DFT results

glassy SiO_x at x = 1.5 (Si44O66 structural model), reaction Si-Si + HCl → Si-Cl + H-Si of one molecule with one Si-Si bond, cleaving one typical 2.31 Å bond, attacked Si center with 1 O and 3 Si ligands, leaving Si with 3 O and 1 Si, angles to the bond at the leaving atom 105°, 111° and 116°; PBE0-D3(BJ) on r2SCAN+rVV10 geometries (remark: the same calculation in r2SCAN+rVV10 missed its lab check on reaction energies; the glass is a bond-switching model); ΔrE relative to the infinitely separated molecule and glass, negative if exoergic 0.29 eV
reaction CH2CHO* + O* → CH2CO* + OH* on the Pt(111) surface; RPBE//rev-vdW-DF2 (remark: not checked against measurements); reaction energy at infinite separation of the adsorbed species -0.78 eV
otherwise Cl-terminated Si(001)-(2×1), reaction F* + H* → HF(g) (recombinative desorption) at the two atoms of one dimer (Si-F and Si-H), computational cell spanning 2.36 nm^2; rev-vdW-DF2//r2SCAN+rVV10 (remark: not checked against measurements); ΔE_rxn (to separated products) 2.92 eV; reaction energy to the adsorbed products, before desorption 2.41 eV; gaseous product desorption energy 0.51 eV
SiCl2N(CH3)2* → N(CH3)2* + SiCl2* on the Si-terminated HfSi(210) surface (b < c < a); r2SCAN+rVV10//rev-vdW-DF2 (remark: not checked against measurements); reaction energy at infinite separation of the adsorbed species 0.52 eV
clean InN(0001) with a 2×2 In-adatom reconstruction, reaction NH2N(CH3)2(g) → NH2* + N(CH3)2* (dissociative adsorption; NH2 goes to the In rest atom and N(CH3)2 to the In adatom) at an adatom and the nearest rest atom (bare In and bare In), 1.30 nm² simulation cell; RPBE//r2SCAN+rVV10 (remark: not checked against measurements; its electronic state is in doubt); reaction energy ΔE, separated reactants → product -1.96 eV
pristine α-Al2O3(1-102), etch step (*F)2(*O)(*OH)2AlF → the surface without it + AlF3(g) (AlF3 leaving; once the site has reacted with 3 HF), lateral cell size: 1.22 nm²; RPBE//r2SCAN+rVV10 (remark: not checked against measurements; other bonds change too); ΔEr (final state: separated products) 2.57 eV; desorption energy of the gas-phase product 2.37 eV
low-k organosilicate glass (SiCOH) with a 1:3 CH3:Si ratio (Si30C10O55H30 supercell), reaction Si-CH3 + HBr → Si-Br + CH4 of one molecule with one Si-CH3 bond, scission of a representative 1.83 Å bond, with 3 O and 1 C around the attacked silicon and 3 H and 1 Si around the leaving carbon, whose other bonds lie 109°, 111° and 112° from it; r2SCAN+rVV10 (remark: this method missed its lab check on reaction energies; the glass is a bond-switching model); ΔE_rxn (vs. free molecule + empty glass, by-product removed to the gas phase, negative = favourable) -0.91 eV
SiH3CH3(ads) → SiH2CH3(ads) + H(ads) on Ni-terminated δ-Ni2Si(100) (axes b < a < c), Cl-precovered at 5.7 nm⁻², periodic surface cell of 1.05 square nanometres; r2SCAN+rVV10//rev-vdW-DF2 (remark: not checked against measurements; the layer rearranges into a higher form than its reference, and a lower one may exist); reaction energy at infinite separation of the adsorbed species -0.21 eV
HCHO* dissociating to CH2* + O* on Ru(0001) at 1.9 chd/nm², 1.59 nm² cell, chd: 1,3-cyclohexadiene; rev-vdW-DF2 (remark: not checked against measurements); reaction energy at infinite separation of the adsorbed species -1.10 eV
non-crystalline SiO2 with 1 mol of OH per 6 mol of Si (simulation cell Si36O75H6), reaction Si-OH + H2S → Si-SH + H2O of one molecule with one Si-OH bond, at one 1.62 Å bond selected for low product energy, attacked Si coordinated by 4 O, leaving O by 1 H and 1 Si, Si–O–H angle 118°; rev-vdW-DF2 on r2SCAN+rVV10 geometries (remark: the same calculation in r2SCAN+rVV10 missed its lab check on reaction energies; the glass is a bond-switching model); ΔE_rxn (vs. free molecule + empty glass, by-product removed to the gas phase, negative = favourable) 0.45 eV
surface dissociation step SiCl2CH3* + * → SiClCH3* + Cl* on Si/Ti-terminated Ti5Si3(0001); RPBE//rev-vdW-DF2 (remark: not checked against measurements; the program warned about an electronic state); reaction energy at infinite separation of the adsorbed species -1.00 eV
reaction of adsorbed AlH3 with adsorbed CuI to form adsorbed AlH3I and an adsorbed copper atom on Al/Cu-terminated θ-CuAl2(101); r2SCAN+rVV10//rev-vdW-DF2 (remark: this method puts whole depositions too far uphill); reaction energy at infinite separation of the adsorbed species 0.21 eV
reaction Rh(cyclo[CCH2CH2CHCHCH2CH2CH])(Cp)* → Rh(Cp)* + cyclo[CCH2CH2CHCHCH2CH2CH]* on Rh(100); optB88-vdW//rev-vdW-DF2 (remark: this method puts whole depositions too far uphill; an adsorbate's ring lies on the surface, and has nearly left its metal); reaction energy at infinite separation of the adsorbed species -0.04 eV
Ge(111) with a monolayer of H (one on each outermost Ge atom), etch step (*Ge)3GeH + Cl2(g) → (*Ge)2GeHCl + *GeCl (Cl2 breaking the Ge-Ge back bond), lateral cell size: 1.25 nm²; r2SCAN+rVV10 (remark: not checked against measurements; a ligand bridges two atoms, which the equation doesn't show; other bonds change too); ΔE (separated reactants → product) -0.72 eV
the reaction cyclo[CH2CH2CH2CH2CH2CH]* → cyclo[CH2CH2CH2CH2CHCH]* + H* on Ir(100); r2SCAN+rVV10//rev-vdW-DF2 (remark: not checked against measurements); reaction energy at infinite separation of the adsorbed species -0.71 eV
CH3OH(ads) → CH3(ads) + OH(ads) on Mo5Si3(110) with Si termination; rev-vdW-DF2 (remark: not checked against measurements); reaction energy at infinite separation of the adsorbed species -1.44 eV
reaction H2* + Cl* → HCl* + H* on Al-terminated Al3Ti(110) precovered with 11.4 Cl per nm², periodic surface cell of 1.4 square nanometres; RPBE//rev-vdW-DF2 (remark: not checked against measurements; the surface itself rearranges; an adsorbed state may be short-lived; the layer rearranges into a lower form than its reference; the layer has a lower arrangement that the search missed; may include a further rebuilding of the surface); reaction energy at infinite separation of the adsorbed species -0.09 eV
reaction SiH3Cl* → SiH3* + Cl* on Ru/Si-terminated CsCl-type RuSi(110) with 3.1 PF3 per nm² preadsorbed, periodic surface cell of 0.97 square nanometres; RPBE//rev-vdW-DF2 (remark: not checked against measurements; it may split as it lands); reaction energy at infinite separation of the adsorbed species 0.38 eV
the reaction CH3* → CH2* + H* on Si-terminated CoSi2(111) precovered with 5.4 CH3 per nm², 1.12 nm² cell; r2SCAN+rVV10//rev-vdW-DF2 (remark: not checked against measurements; the surface itself rearranges; the layer rearranges into a lower form than its reference); reaction energy at infinite separation of the adsorbed species 0.69 eV
PSG with a 1:8 P:Si atomic ratio (modeled as Si32P4O74), reaction P-O + H2S → P-SH + H-O of one molecule with one P-O bond, for one representative 1.58 Å P–O bond, attacked P coordinated by 4 O, leaving O by 2 P, P–O–P angle 132°; PBE0-D3(BJ) on r2SCAN+rVV10 geometries (remark: the same calculation in r2SCAN+rVV10 missed its lab check on reaction energies; the glass is a bond-switching model); ΔrE relative to the infinitely separated molecule and glass, negative if exoergic 1.22 eV
reaction Al(acac)(CH3)* → Al(acac)* + CH3* on Al-terminated NiAl(100), acac: acetylacetonate; RPBE//rev-vdW-DF2 (remark: this method puts whole depositions too far uphill); reaction energy at infinite separation of the adsorbed species 0.53 eV
amorphous Si2N2O with 1.7 NH2, 3.4 OH and 3.4 NH per nm², etch step (*O)Si(OH)3 + H2O(g) + H2O(g) → *OH + H2O(g) + Si(OH)4(g) (H2O breaking the last Si-O back bond, with a second H2O as the proton's relay; once the site has reacted with 2 H2O), at the Si that starts bonded to O at 1.62, O at 1.62, O at 1.63 and O at 1.63 Å, whose 1.62 Å bond breaks, 1.18 nm² cell; r2SCAN+rVV10 (remark: not checked against measurements; its edge-sharing tetrahedra may be unusually reactive; one patch of a glass that a learned potential made; one site of one small amorphous model; the surface is metastable, as it has a lower form); reaction energy from separated reactants to separated products 0.87 eV; final-state energy relative to the separated reactants (products still adsorbed) -0.84 eV; product desorption energy (total for both gas molecules) 1.72 eV
reaction Al(CH3CH(CH2)CH3)(MeCp)* → Al(MeCp)* + CH3CH(CH2)CH3* on Al-terminated D023-ZrAl3(110); optB88-vdW//rev-vdW-DF2 (remark: this method puts whole depositions too far uphill); reaction energy at infinite separation of the adsorbed species -0.14 eV
bare Cu2O(111), reaction WF6 → WF5* + F* (dissociative adsorption), computational cell spanning 1.24 nm^2; r2SCAN+rVV10 (remark: not checked against measurements; this state isn't the lowest in HSE06); ΔE_rxn relative to the separated reactants, best site found -1.60 eV
reaction Hf(NH3)(Cp)* → Hf(Cp)* + NH3* on Hf/N-terminated HfN(100); RPBE//rev-vdW-DF2 (remark: this method puts whole depositions too far uphill); reaction energy at infinite separation of the adsorbed species -0.61 eV
glassy TeO2, reaction Te-O + HF → Te-F + H-O of one molecule with one Te-O bond, for one representative 2.13 Å Te–O bond, attacked Te coordinated by 4 O, leaving O by 2 Te, Te–O–Te angle 132°; PBE0-D3(BJ) on r2SCAN+rVV10 geometries (remark: the same calculation in r2SCAN+rVV10 missed its lab check on reaction energies; a learned potential made the glass; other bonds change too; the molecule splits at another bond first; the attacked bond doesn't fully break); ΔrE relative to the infinitely separated molecule and glass, negative if exoergic -0.11 eV
dissociation of adsorbed Al(CH3CH(CH2)CH3)F2 into adsorbed Al(CH3CH(CH2)CH3)F and F on Al/Ru-terminated RuAl(110); optB88-vdW//rev-vdW-DF2 (remark: this method puts whole depositions too far uphill); reaction energy at infinite separation of the adsorbed species 0.57 eV
bare W(110), reaction W(CO)5* → W(CO)4* + CO* (further dissociation; following W(CO)6 → W(CO)5* + CO*; the grafted W is bonded to four W of the surface), 1.13 nm² cell; rev-vdW-DF2//r2SCAN+rVV10 (remark: not checked against measurements); energy of reaction 0.23 eV; reaction energy to the product, at the best site found -0.23 eV
CH2(ad) → CH(ad) + H(ad) on Al/Rh-terminated RhAl(110) precovered with Al(CH3) at 5.9 × 10¹⁴ cm⁻², periodic surface cell of 1.01 square nanometres; RPBE//rev-vdW-DF2 (remark: not checked against measurements; an adsorbed state may be short-lived); reaction energy at infinite separation of the adsorbed species 0.64 eV
H/Si0.5Ge0.5(100)-(2×1) at a coverage of one H on each dimer atom, etch step (*Si)GeH3 + H(g) → *Si• + GeH4(g) (H• breaking the last Ge-Si back bond, from the Ge side; once the site has reacted with 2 H2), initial Ge coordination: H at 1.53, H at 1.53, H at 1.54, Si at 2.40 Å, bond broken: 2.40 Å, lateral cell area 1.22 nm²; rev-vdW-DF2//r2SCAN+rVV10 (remark: not checked against measurements; may include the relief of strain in an etched pit; one random arrangement of the alloy); reaction energy from separated reactants to separated products -1.48 eV; final-state energy relative to the separated reactants (products still adsorbed) -1.74 eV; desorption energy of the gas-phase product 0.26 eV
elementary step SiH2Cl2* → SiH2Cl* + Cl* on TaSi2(10-12) (Si termination) with N(CH3)2 pre-adsorbed at 3.9 per nm², periodic surface cell of 1.53 square nanometres; rev-vdW-DF2 (remark: not checked against measurements; an adsorbed state may be short-lived; it may split as it lands; the layer rearranges into a higher form than its reference, and a lower one may exist); reaction energy at infinite separation of the adsorbed species -0.41 eV
the reaction MoO2* → MoO* + O* on Mo(110) precovered with 7.1 C per nm², 1.12 nm² cell; RPBE//rev-vdW-DF2 (remark: this method puts whole depositions too far uphill; the surface itself rearranges; the layer rearranges into a higher form than its reference, and a lower one may exist; the layer rearranges into a lower form than its reference; the layer has a lower arrangement that the search missed; the search may have missed a lower arrangement of the layer; may include a further rebuilding of the surface); reaction energy at infinite separation of the adsorbed species -0.55 eV